Formula  Space group  System  Theory  Remark  Result
the reaction Al(CH3CH(CH2)CH3)Br* → AlBr* + CH3CH(CH2)CH3* on Al/Sc-terminated Al3Sc(111)  -  -  rev-vdW-DF2  this method puts whole depositions too far uphill  energy change of the surface reaction, each species adsorbed on its own 0.41 eV
zinc-blende ZnS  #216  Sb_S  HSE06 hybrid DFT  -  d_NN(Sb–Zn) at q = 0 2.50 Å; Sb off-site displacement, q = 0 0.05 Å; d_NN(Sb–Zn) at q = -1 2.45 Å; Sb off-site displacement, q = -1 0.01 Å
WSe2/MoSe2/WSe2 trilayer with AbA BcB AbA stacking (bottom to top)  -  sites lettered from the bottom, anions in capitals, strained to a common lattice  DFT-LDA  not checked against measurements  vertical distance between the adjacent surface atomic planes of layers 1 and 2, counted from the bottom 3.056 Å; vertical distance between the adjacent surface atomic planes of layers 2 and 3, counted from the bottom 3.056 Å
hydroxylated m-HfO2(-111) surface (OH coverage: 2.3 nm⁻² terminal, 2.3 nm⁻² bridging)  -  band of the rock of CH3 bonded to C (mixed with the twist of CH2 bonded to C and S; C-C stretch of CH3 bonded to C; the higher in wavenumber of 2 such; 2 modes per cell) at the reacting site after the step OH* + EtSH → SEt* + H2O, 1.3 nm² cell  DFT (PBEsol)  not checked against measurements; the product may have lower forms; rough, from few k-points  IR band intensity per simulation cell (sum over both field directions parallel to the surface) 1.6 km/mol
amorphous SiO2 structure of typical density obtained via bond-switching moves  -  reaction Si-O + H2O → Si-OH + H-O of one molecule with one Si-O bond, at one 1.62 Å bond picked for a low transition state, with the attacked Si bonded to 4 O, and the leaving O to 2 Si at an angle of 122° to the bond  transition-state theory on r2SCAN+rVV10  not checked against measurements; the glass is a bond-switching model; may be several orders of magnitude too high; the attacked bond doesn't fully break; no tunnelling or back reaction  log₁₀ of the elementary-step rate constant in s⁻¹ once the molecule has reached the bond, at 25 °C -0.3; reaction rate per bond at 25 °C in equilibrium with a gas reservoir at 1 bar (log10 of the value in s⁻¹) -0.3
HCl* + * → Cl* + H* on Si-terminated NiSi2(111), with * a surface site  -  -  RPBE//rev-vdW-DF2  -  E_TS − E_IS, with the adsorbed reactant as initial state 0.42 eV; E_a,app (from the gas-phase reactant) 0.43 eV
Mn-doped Σ13 (510)[001] symmetric tilt GB in fcc Cu  -  substituting for Cu, 1.02 solute atoms per nm²  r2SCAN + Landauer transport  this method missed its lab check on pure metals' clean boundaries; the functionals differ widely on the added resistance; what a magnetic solute adds depends strongly on the functional; may not be converged  RA_↑ 0.228 fΩ m²; RA of the spin-down channel alone 0.288 fΩ m²
2H-stacked MoSe2 (P63/mmc) in which vanadium substitutes for 3.12% of the molybdenum atoms (impurity density 5.0×10²⁰ cm⁻³)  -  bulk layered crystal, periodic array of neutral dopants, at the undoped r2SCAN+rVV10 lattice, no spin-orbit coupling  LAK on r2SCAN+rVV10 geometries  the same calculation in HSE06 missed its lab check  Drude effective mass for an equal density of holes in the rigid bands of the undoped host 0.987 m_e; unscreened plasma energy E_p for an equal density of holes in the frozen band structure of the undoped crystal 0.840 eV
a-C:H with 36 at.% H (modeled as C96H54)  -  one He atom  r2SCAN on r2SCAN+rVV10 geometries  not checked against measurements; the glass is a bond-switching model  E(host + gas) − E(host) − E(free gas) at the most stable site (median of 5 cells) 0.00 eV
Zr-O cleavage by aqueous HO2⁻ (O-O bond preserved) in a Zr(OH)3-OZr(OH)3 cluster representing ZrO2  -  3 further explicit waters, etchant at 1 mol/L, a path on which the metal first binds the new group  PBE0-D3(BJ)/SMD//B3LYP-D4  this method missed its lab check; the metal has fewer neighbors than in many solids, so may react far more easily than its film; the metal may hold too few waters; ωB97M-V's barriers on metals are below measured ones; forms with a further bridge, which can be much lower, were left out  Gibbs free energy barrier at 25 °C (largest rise from the reactants or any preceding minimum) 43.3 kJ mol⁻¹; log₁₀(k_TST/s⁻¹) per bond (25 °C, [etchant] = 1 M) 5.2
gaseous HfMeF2  -  name: difluoro(methyl)hafnium  ωB97M-V//ωB97X-D3(BJ)  -  Hf 6s component of the MO hosting the attached electron after geometry relaxation of the anion 48 %; Hf 5d component of the MO hosting the attached electron after geometry relaxation of the anion 43 %; fraction of the relaxed anion's excess-electron orbital outside the occupied free-atom shells 7 %; r.m.s. radius of the attached electron's orbital in the geometry-optimised anion 2.2 Å
w-aluminum nitride  -  V_Al, charge 0, spin 3/2, about C3v symmetry, nucleus: N with 3 Al at 1.86 to 1.88 Å, with the most spin, mean of 3 alike  PBEsol on HSE06 geometries  -  isotropic hyperfine parameter A_iso of ¹⁴N 7.54 MHz; axial part b of the ¹⁴N hyperfine interaction (A∥ = a_iso + 2b) 9.31 MHz; C_Q(¹⁴N) 4.00 MHz; ∫(ρ↑ − ρ↓) dV over the atom's Voronoi cell 0.630 electrons
monoclinic zirconia  -  W_Zr  r2SCAN meta-GGA  the spin is unsure  unpaired-spin count for q = +2 0.0; unpaired-spin count for q = +1 1; unpaired-spin count for q = 0 2; unpaired-spin count for q = -1 1; unpaired-spin count for q = -2 0.0; W site-projected magnetic moment inside the PAW augmentation sphere, defect charge +1 0.83 Bohr magnetons
O vacancy in amorphous In–Ga–O with a cation ratio In:Ga of 1:1  -  180-atom sample no. 5  HISS  a learned potential made the glass; not checked against measurements  (+2/0) charge transition level below the conduction band minimum, between the most stable site of each charge state 0.18 eV
zinc-blende GeSi  -  I_Ge  G0W0 from r2SCAN + r2SCAN relaxation energies  a charge may not be stable; not converged with the cell's size; not checked against measurements  (+1/0) donor level above the valence band 0.94 eV; (0/-1) acceptor level above the valence band 1.12 eV
dissociation of [Ni(HO2)(H2O)5]⁺ into [Ni(HO2)(OH)(H2O)4] and H⁺ in aqueous solution  -  ligand, in any protonation state: peroxide  r2SCAN-D4/SMD//B3LYP-D4 with 12 explicit outer waters  the same calculation in ωB97M-V/SMD missed its lab check; the method's mean absolute error on like measurements is 2.6 log units  dissociation constant (pKa, 25 °C) 5.3
ZrF3(PH3)⁻ + F dissociation channel of isolated ZrF4(PH3)⁻  -  -  ωB97M-V//ωB97X-D3(BJ)  not checked against measurements; a ground state's spin is unsure  dissociation energy at 0 K 6.41 eV
gaseous ZrF4(NHMe2)  -  name: (dimethylamine)tetrafluorozirconium  ωB97M-V//ωB97X-D3(BJ)  not checked against measurements  vertical IP 11.22 eV; adiabatic ionization potential (cation consists of loosely bound fragments) 8.92 eV
cyclic BBB adsorbed on the Rh(111) surface  -  -  rev-vdW-DF2  some starts fell apart, so it may be short-lived  adsorbate net charge from Bader charge analysis 0.36 e; work-function difference between the surface with and without the adsorbate, one adsorbate per 1.01 nm² -0.04 eV; highest harmonic vibrational frequency of the adsorbate 693 cm^-1
CCCHCC/θ-CuAl2(001) (Al-terminated)  -  -  rev-vdW-DF2  -  d(C_ads–Al_surf), shortest 2.02 Å; maximum C-C bond length within the adsorbate 1.38 Å; adsorbate C–H bond length 1.09 Å
Zn at the Σ17 (530)[001] STGB in bcc Mo  -  substituting for Mo 3.0 Å from the boundary plane, one solute atom per 0.87 nm²  r2SCAN meta-GGA  this method missed its lab check  E_seg vs. substitutional solute in bulk Mo (E_seg < 0: segregation favored) -0.29 eV
proton dissociation step [Ge(H2O)4]^2+ <=> [Ge(OH)(H2O)3]^+ + H^+ in water  -  -  ωB97M-V/SMD//B3LYP-D4 with no outer waters and a literature proton hydration energy  this method missed its lab check; the method's mean absolute error on like measurements is 4.1 log units  dissociation constant (pKa, 25 °C) -9.5; standard free energy of reaction (ΔG°_r, 25 °C) -54.1 kJ mol⁻¹
TiSi2 (titanium disilicide)  #70  C54 structure, axes b < a < c, in tension along [010], other stresses relaxed  DFT (PBEsol)  -  tensile Cauchy stress σ at a strain of 15% 27.8 GPa; tensile Cauchy stress σ at a strain of 17.5% 28.9 GPa; tensile Cauchy stress σ at a strain of 20% 29.0 GPa; tensile Cauchy stress σ at a strain of 22.5% 28.3 GPa
the aqueous cleavage of the Si-Si bond of SiH(OSiH3)(SiH3)-SiH3 (a cluster model of silicon's native oxide) by F⁻  -  3 further explicit waters, etchant at 1 mol/L, an alternative to the lowest path found, associative path  LC-ωPBE-D3(BJ)/SMD//B3LYP-D4  this method missed its lab check; rough, as a constrained structure stands in for a saddle  Gibbs free energy barrier at 25 °C (largest rise from the reactants or any preceding minimum) 90.2 kJ mol⁻¹
loss of one F atom from adsorbed Rh(C2H5)F2 to the Al/Rh-terminated RhAl(110) surface, leaving Rh(C2H5)F* and F*  -  -  rev-vdW-DF2  -  d_TS(Rh-F), breaking bond 2.21 Å; ν‡ (magnitude of the imaginary frequency, fixed slab) 65 cm^-1; Bader charge on the adsorbate in the transition state (net) -1.38 e; zero-point energy contribution to the forward activation barrier -0.05 eV
Ta-O cleavage by aqueous HO2⁻ (O-O bond preserved) in a TaO(OH)2-OTaO(OH)2 cluster representing Ta2O5  -  3 further explicit waters, etchant at 1 mol/L, a path on which the metal first binds the new group  PBE0-D3(BJ)/SMD//B3LYP-D4  this method missed its lab check; the change with temperature is unreliable; rough, as its top isn't a saddle; the metal has fewer neighbors than in many solids, so may react far more easily than its film; the metal may hold too few waters; ωB97M-V's barriers on metals are below measured ones; forms with a further bridge, which can be much lower, were left out  log₁₀(k_TST/s⁻¹) per bond (80 °C, [etchant] = 1 M) 3.5
aqueous-phase reaction in which the HO2⁻ anion oxidizes the Si-H bond of a Si(SiH3)(OH)2-H cluster used to model silicon  -  3 further explicit waters, etchant at 1 mol/L, multistep oxidation  LC-ωPBE-D3(BJ)/SMD//B3LYP-D4  this method missed its lab check; the change with temperature is unreliable  log₁₀(k_TST/s⁻¹) per bond (80 °C, [etchant] = 1 M) 0.0
a-In–Ga–Zn–O with cation ratio In:Ga:Zn = 3:1:1  -  Ga atom (bonded to 4 O at 1.83 to 1.89 Å) (the lower in coupling of 2 such), defect-free, quenched sample 1  r2SCAN with semicore states  such values missed their lab check; a learned potential made the glass  C_Q (e²qQ/h) of ⁷¹Ga 16.4 MHz
zinc-blende cadmium sulfide  #216  Y_Cd  r2SCAN with HSE06 band edges + a hydrogenic model with r2SCAN's band mass  this method missed its lab check  (+1/0) donor level above the valence band 2.08 eV; (+1/0) donor level below the conduction band 0.03 eV
HfReSi  #189  r2SCAN structure  r2SCAN with spin–orbit coupling + Boltzmann transport with a constant relaxation time  the same calculation in r2SCAN missed its lab check on Hall coefficients for a constant mean free path; so anisotropic that a polycrystal's value can lie far from the mean  weak-field ordinary Hall coefficient at 295 K with the magnetic field along the a axis 8.19 ×10⁻¹⁰ m³/C; low-field ordinary R_H (295 K, H ∥ c) 12.1 ×10⁻¹⁰ m³/C; ordinary Hall coefficient R_0 in the weak-field limit at 295 K, averaged over directions (negative for electron-like carriers) 9.50 ×10⁻¹⁰ m³/C
gaseous Si(SiCl3)Cl2⁻  -  singlet, anion of: dichloro(trichlorosilyl)silicon  ωB97X-D3(BJ)  -  Hirshfeld charge on the central silicon -0.10 e; Hirshfeld charge on the trichlorosilyl ligand -0.38 e; Hirshfeld atomic charge of each terminal Cl bound to the Si centre -0.26 e
Mn atom adsorbed on free-standing graphene containing a divacancy with 4 N-for-C substitutions around its edge  -  -  r2SCAN+rVV10  this method missed its lab check  depth of the deepest binding site below the free-atom energy (positive if bound) 6.68 eV; most favorable site energy measured from bulk manganese -3.23 eV; most favourable site energy, adatom on the perfect sheet taken as zero -6.27 eV